Simulation summary

## Ga2AlAs3 [Imm2]
PBE results
calculated band gap: 0.7 eV